DFT results

According to optB88-vdW, TiTa$_{3}$Nb$_{2}$Ge$_{3}$ (#146) (remark: doubtful: it includes the strain energy of another functional's geometry) has an energy of mixing from TiNb5Ge3 and TiTa5Ge3 in the R3 structure of 2.562 meV/atom.